Compound & Space group & Case & Functional & Remark & Result \\
\hline
tetragonal ZrV$_5$Ir$_2$ & P$\bar{4}$m2 & - & PET-MAD-S 1.6 (machine-learned potential) & - & average volume per atom 14.6 Å3/atom \\
orthorhombic Ga$_2$SbP & Pmc2$_1$ & - & PBEsol & - & energy relative to the composition-weighted average of GaP and GaSb in their P63mc forms 45.03 meV per atom \\
monoclinic MgCdZn$_4$S$_6$ & Cm & - & MACE-MPA-0 (machine-learned potential) & - & formation energy from the elements -0.88 eV atom⁻¹ \\
MgAu2Sn & P4/mmm & Li substituting for Au, 1 in 16 & r2SCAN & - & substitution energy -0.44 eV \\
Y2FeC2 & C2/m & (010) surface, 10.0 Å film & r²SCAN+rVV10 & - & average DOS within approximately ±0.2 eV of the Fermi level 0.417 states/eV per atom; spin polarization near the Fermi level 9.59 %; maximum atom-resolved spin moment 1.975 Bohr magnetons \\
tetragonal BaGa$_2$Ge$_2$ & I4/mmm & - & r2SCAN & - & cell length a 4.460 angstrom; cell length c 11.86 angstrom; density 5.943 g/cm^3; mean nearest-neighbour distance 2.810 angstrom; min. internuclear distance 2.632 angstrom \\
Y8CGe3Te4 & R-3m & As substituting for Ge, 1 in 6 & r2SCAN & - & cell length a 8.309 angstrom; cell length c 21.15 angstrom; avg. dopant–NN distance (6 neighbors) 2.887 angstrom; change in average atomic volume -0.457 % \\
orthorhombic LaPd$_2$ZnHg & F222 & - & HSE06 & - & calculated band gap 0.00 eV \\
tetragonal Ni$_{15}$Sn$_4$Sb & P4/mmm & Zn at the Ni position (ZnNi) (site 5 of 6), Zn doping level: 3.33% & PBEsol & doubtful: the average over energy may be far from the value at the Fermi level itself, and can even change the other way & average DOS within approximately ±0.4 eV of the Fermi level 0.627 states/eV per atom \\
monoclinic Ag$_2$GeS$_3$(010) & Cc & t$_{film}$ = 12.1 Å & r2SCAN & - & surface energy σ 0.36 J/m² \\
cubic LiRh$_4$GaO$_8$ & F$\bar{4}$3m & neutral antisite Ga on the Li sublattice (GaLi), 56-atom supercell, elemental reference states & r²SCAN+rVV10 & - & formation enthalpy 2.66 eV \\
tetragonal MgAgBi & P4/nmm & - & PBEsol & - & average DOS within approximately ±0.2 eV of the Fermi level 0.197 states/eV per atom; G$_H$ 10.10 GPa; VRH-averaged elastic modulus E 28.53 GPa; elastic tensor component C$_{11}$ 86.23 GPa; elastic tensor component C$_{12}$ 24.32 GPa; elastic tensor component C$_{13}$ 48.25 GPa \\